Calculated properties

When MgScNO [P4/mmm] is calculated with hybrid DFT (HSE06), the calculated minimum direct band gap is 1.979 eV.